Computed values

We ran GGA-PBEsol on Sc3Hf2AlRh6 (Immm) (remark: doubtful: the cell and its end members may not have kept one structure) and found that its energy relative to the composition-weighted average of ScHfRh2 and ScAlRh2 in their Fm-3m forms is 17.15 meV atom⁻¹.